DFT results

r2SCAN+rVV10 with HSE06 band edges predicts that Fm-3m Cu(100) on I-4 ZnGa2Se4(100) (remark: this method failed a lab check: a barrier's change between two metals on one substrate) has a φBn of 1.31 eV and a φBp of 1.11 eV.

r2SCAN+rVV10 with HSE06 band edges gives Ru₇B₃(11-20) on LiC(101) (remark: this method failed a lab check: a barrier's change between two metals on one substrate) a φBn of 1.14 eV and a φBp of 3.51 eV.